crystal  symmetry  method  DOS within ~0.2 eV of E$_F$ [states/eV per atom]
Cu$_2$Se$_3$  Cmcm  DFT (LDA)  0.485